1. (112̄0)-oriented rhombohedral InHg₂AgY₄ surface [R3̄m], 7.8-Å-thick slab: PET-MAD-S 1.6 (machine-learned potential) E_surf 1.0 J/m2
2. (110)-oriented cubic RuReTi₂ surface [Fm3̄m], 4.4-Å-thick slab: PET-OMat-S (machine-learned potential) E_surf 2.5 J/m2
3. (110)-oriented cubic InN surface [F4̄3m], 10.6-Å-thick slab: PBE (remark: doubtful: it includes the strain energy of another functional's geometry) E_surf 1.3 J/m2
4. MgTa2O6 [P42/mnm], (001) surface, 18.4 Å film: PBE (remark: doubtful: it includes the strain energy of another functional's geometry) E_surf 2.0 J/m2
5. (100)-oriented orthorhombic ordered Ga₀.₅Al₀.₅N surface [Pmn2₁], 9.5-Å-thick slab: PBEsol+D3 (remark: doubtful: it includes the strain energy of another functional's geometry) E_surf 2.4 J/m2
6. (010)-oriented orthorhombic MoW₂Si₆ surface [Fmmm], 3.9-Å-thick slab: PBE E_surf 2.3 J/m2
7. SrZnNF [P4/nmm], (100) surface, 5.5 Å film: r2SCAN (remark: doubtful: it includes the strain energy of another functional's geometry) E_surf 0.9 J/m2
8. Ga4AlP5 [Imm2], (100) surface, 7.8 Å film: PBE+D3 E_surf 1.0 J/m2
9. (111)-oriented L12 Pd₃Ti surface [Pm3̄m], 8.9-Å-thick slab: MEAM (force field) E_surf 2.0 J/m2
10. fluorite-type CoSi2 [Fm-3m], (111) surface, 12.3 Å film: PBEsol E_surf 1.7 J/m2
11. (001)-oriented monoclinic Sn₄Ge₃ surface [C2/m], 18.5-Å-thick slab: PBE E_surf 0.3 J/m2
12. (112̄0)-oriented rhombohedral ordered In₀.₅Al₀.₅P surface [R3m], 4.0-Å-thick slab: r2SCAN E_surf 0.7 J/m2
13. (100)-oriented tetragonal NbSiAs surface [P4/nmm], 10.4-Å-thick slab: r2SCAN+D3(BJ)-ATM E_surf 2.2 J/m2
14. wurtzite ZnS [P63mc], (11-20) surface, 5.8 Å film: PBE E_surf 0.4 J/m2
15. ScGaN2 [P3m1], (11-20) surface, 6.8 Å film: PET-OMat-S (machine-learned potential) E_surf 1.3 J/m2
16. (111)-oriented L12 Pt₃Pd surface, 9.1-Å-thick slab: PBEsol (remark: doubtful: it includes the strain energy of another functional's geometry) E_surf 2.0 J/m2